Calculated properties

According to DFT (r2SCAN), Sc₅Se₂ in No. 15 has a resistivity times mean free path along worst axis of 40.1 ×10⁻¹⁶ Ω m².
According to DFT (r2SCAN), Ti₂Fe₃Ge in No. 194 has an elastic constant (C11) of 320 GPa, an elastic constant (C12) of 82.6 GPa, an elastic constant (C13) of 59.2 GPa, an elastic constant (C33) of 293 GPa and an elastic constant (C44) of 69.7 GPa.